Calculated properties

formula  symmetry  system  functional  remark  isotropic ¹⁷O HFCC [MHz]  ¹⁷O dipolar hyperfine coupling T (A∥ = a_iso + 2T) [MHz]  quadrupolar coupling constant χ of oxygen-17 [MHz]  asymmetry of the EFG tensor  Voronoi spin population of the atom [electrons]  integrated s spin density inside the atomic PAW sphere [electrons]
monoclinic ZrO2  P21/c  Cl on O's site next to Ge on Zr's site, charge 0, spin 1/2, on the O site with 3 Zr at a mean 2.09 Å, about C1 symmetry, nucleus: O with 1 Ge at 1.82 Å and 2 Zr at 2.06 to 2.17 Å, 1.82 Å from the atom with the most spin  DFT-HSE06  this charge is never the stable one  -33.0  -8.54  -4.05  0.30  0.050  0.004